Calculated properties

compound & system & theory & Co 3d component of the MO hosting the attached electron after geometry relaxation of the anion [%] & root-mean-square orbital radius r$_{rms}$ of the excess electron (relaxed anion) [Å] \\
\hline
gaseous Co(OAc)3 & name: tris(acetato)cobalt & ωB97M-V//ωB97X-D3(BJ) & 95 & 0.9 \\